[r2SCAN] intermetallic Na4HgTl3 (space group P-4m2): interband ε2 (0.5 eV) = 54, interband ε2 (0.75 eV) = 36, interband ε2 (1 eV) = 24, interband ε2 (1.25 eV) = 26, interband ε2 (1.5 eV) = 33, interband ε2 (2 eV) = 28
[r2SCAN] palladium copper boride Pd9Cu3B5 (space group P-62m): interband ε2 (0.5 eV) = 47, interband ε2 (0.75 eV) = 48, interband ε2 (1 eV) = 44, interband ε2 (1.25 eV) = 49, interband ε2 (1.5 eV) = 27, interband ε2 (2 eV) = 22
[r2SCAN] MgTiIn2 (space group P4/mmm): interband ε2 (3 eV) = 21, interband ε2 (5 eV) = 9.2
[r2SCAN] intermetallic NbRh4Pt4 (space group I4/mmm): interband ε2 (0.5 eV) = 134, interband ε2 (0.75 eV) = 79, interband ε2 (1 eV) = 63, interband ε2 (1.25 eV) = 47, interband ε2 (1.5 eV) = 41, interband ε2 (2 eV) = 32
[r2SCAN] lanthanum palladium copper germanide La2PdCu4Ge3 (space group P-4m2): interband ε2 (3 eV) = 11, interband ε2 (5 eV) = 7.4
[r2SCAN] Cu9Au2Zn (space group P4/mmm): interband ε2 (3 eV) = 6.7, interband ε2 (5 eV) = 5.7
[r2SCAN] yttrium platinum phosphide Y2Pt3P (space group Fmmm): interband ε2 (3 eV) = 11, interband ε2 (5 eV) = 7.2
[r2SCAN] Hf3ZrAl8 (space group P3m1): interband ε2 (0.5 eV) = 62, interband ε2 (0.75 eV) = 43, interband ε2 (1 eV) = 41, interband ε2 (1.25 eV) = 43, interband ε2 (1.5 eV) = 30, interband ε2 (2 eV) = 25
[r2SCAN] 2H-silver: interband ε2 (3 eV) = 0.51, interband ε2 (5 eV) = 3.8
[r2SCAN] intermetallic Nb3VMo8 (space group Immm): interband ε2 (3 eV) = 22, interband ε2 (5 eV) = 19
[r2SCAN] intermetallic HfCoRhPt (space group Pmmm): interband ε2 (0.5 eV) = 14, interband ε2 (0.75 eV) = 19, interband ε2 (1 eV) = 19, interband ε2 (1.25 eV) = 21, interband ε2 (1.5 eV) = 20, interband ε2 (2 eV) = 25
[r2SCAN] tungsten chromium boride WCrB2 (space group Amm2): interband ε2 (3 eV) = 14, interband ε2 (5 eV) = 12
[r2SCAN] intermetallic Zn3Al (space group Pmmm): interband ε2 (3 eV) = 11, interband ε2 (5 eV) = 1.5
[r2SCAN] Mg2Co6C (space group Fm-3m): interband ε2 (3 eV) = 11, interband ε2 (5 eV) = 7.3
[r2SCAN] tungsten rhodium boride W2Rh3B5 (space group Imm2): interband ε2 (3 eV) = 16, interband ε2 (5 eV) = 10
[r2SCAN] tantalum tungsten germanide Ta6W5Ge (space group Immm): interband ε2 (3 eV) = 19, interband ε2 (5 eV) = 18
[r2SCAN] intermetallic Ca2Ag3Zn2 (space group C2/m): interband ε2 (0.5 eV) = 88, interband ε2 (0.75 eV) = 54, interband ε2 (1 eV) = 38, interband ε2 (1.25 eV) = 28, interband ε2 (1.5 eV) = 16, interband ε2 (2 eV) = 9.4
[r2SCAN] Hf4SiC2P (space group P-6m2): interband ε2 (3 eV) = 12, interband ε2 (5 eV) = 8.3
[r2SCAN] yttrium rhodium iridium germanide YRhIrGe2 (space group P4/nmm): interband ε2 (0.5 eV) = 55, interband ε2 (0.75 eV) = 45, interband ε2 (1 eV) = 34, interband ε2 (1.25 eV) = 17, interband ε2 (1.5 eV) = 18, interband ε2 (2 eV) = 14
[r2SCAN] intermetallic Sr2CaAg3 (space group P-3m1): interband ε2 (0.5 eV) = 12, interband ε2 (0.75 eV) = 4.0, interband ε2 (1 eV) = 3.0, interband ε2 (1.25 eV) = 3.3, interband ε2 (1.5 eV) = 4.4, interband ε2 (2 eV) = 9.0
[r2SCAN] intermetallic La5Mg4Ag4 (space group I4/m): interband ε2 (0.5 eV) = 85, interband ε2 (0.75 eV) = 62, interband ε2 (1 eV) = 40, interband ε2 (1.25 eV) = 30, interband ε2 (1.5 eV) = 24, interband ε2 (2 eV) = 16
[r2SCAN] intermetallic Sr2Pd12Cu5 (space group R-3m): interband ε2 (0.5 eV) = 82, interband ε2 (0.75 eV) = 49, interband ε2 (1 eV) = 37, interband ε2 (1.25 eV) = 26, interband ε2 (1.5 eV) = 21, interband ε2 (2 eV) = 15
[r2SCAN] intermetallic Sr2Ca2Ag15 (space group R-3m): interband ε2 (0.5 eV) = 90, interband ε2 (0.75 eV) = 51, interband ε2 (1 eV) = 29, interband ε2 (1.25 eV) = 19, interband ε2 (1.5 eV) = 12, interband ε2 (2 eV) = 5.8
[r2SCAN] intermetallic BaRhIrZn (space group R3m): interband ε2 (0.5 eV) = 23, interband ε2 (0.75 eV) = 22, interband ε2 (1 eV) = 16, interband ε2 (1.25 eV) = 16, interband ε2 (1.5 eV) = 15, interband ε2 (2 eV) = 15